orthorhombic AuPt3La (space group No. 44)
functional: hybrid DFT (HSE06)
volume: 20 Å^3/atom

tetragonal Ga10NiCoSc2 (space group No. 123), neutral scandium antisite on the gallium site (ScGa) (next to 2 Co, 7 Ga and 2 Sc), 28-atom cell
functional: DFT (r2SCAN)
density of states N(E) averaged over approximately E_F ± 0.4 eV: 0.334 states/eV per atom

orthorhombic MoTiSi (space group No. 62), platinum at the molybdenum position (PtMo), 1 in 8
functional: DFT (r2SCAN)
substitutional energy: -0.2 eV

NbRuP (space group Pnma), (001) surface, 14.3 Å film
functional: r2SCAN+D3(BJ)-ATM
E_surf: 3.0 J/m²

orthorhombic In2PdCa (space group No. 63), (001) slab, 11.6 Å film
functional: vdW-DF3-opt1
density of states N(E) averaged over approximately E_F ± 0.2 eV: 0.559 states/eV per atom

hexagonal WTa2N3 (space group No. 187), neutral vacancy on the tungsten sublattice (VW), 24-atom cell
functional: DFT (r2SCAN)
density of states N(E) averaged over approximately E_F ± 0.4 eV: 0.253 states/eV per atom

monoclinic TiYSi2O7 (space group No. 5), neutral vacancy on the silicon sublattice (VSi), 33-atom cell
functional: r2SCAN0
calculated energy gap between occupied and unoccupied states: 3.675 eV
net spin magnetization integrated over the cell: 1 μB
maximum site-projected spin moment: 0.742 μB

monoclinic MoWS2Te2 (space group No. 6)
functional: GW (G₀W₀@r2SCAN)
calculated largest energy gap near the Fermi level: 0.965 eV
calculated energy gap between occupied and unoccupied states: 0.965 eV

tetragonal NbRuO4 (space group No. 109), (110) slab, 9.6 Å film
functional: HISS
maximum site-projected spin moment: 0.726 μB

Hg2Zn2SeTe3 (space group P3m1), (11-20) surface, 6.6 Å film
functional: DFT (PBEsol)
VBM depth below vacuum: 5.4 eV

monoclinic Te3SeO8 (space group No. 6)
functional: evGW@r2SCAN
strong-absorption onset (α = 10 μm⁻¹): 5.668 eV
optical reflectance for 589 nm light: 11.96 %
real part of the complex refractive index at 589 nm: 2.057
k at 589 nm: 0.000
real part of the complex refractive index at 193 nm: 2.892
k at 193 nm: 0.911

tetragonal Pd14MnW (space group No. 123), neutral vacancy on the palladium sublattice (VPd) (site 4 of 5), 32-atom cell, from the pure elements
functional: MACE-MPA-0 (machine-learned potential)
defect formation enthalpy ΔH_f: 1.4 eV

TiFe2Al5 (space group I4/mmm)
functional: DFT (PBEsol)
remark: doubtful: it relaxed to a cell whose proportions differ from the given one's by over 8%
volume: 14 Å^3/atom

triclinic Cd3Zn5Hg2S2Te8 (space group No. 1)
functional: PET-OMat-S+D3(BJ) (machine-learned potential)
E_form: -0.4 eV per atom

triclinic Ru7Ba2O18 (space group No. 2), germanium at the oxygen position (GeO) (site 3 of 9), 1 in 18
functional: DFT (r2SCAN)
substitutional energy: 2.6 eV

LaHfAu2Ga2 (space group P-6m2)
functional: HSE12s
calculated bandgap energy: 0.0 eV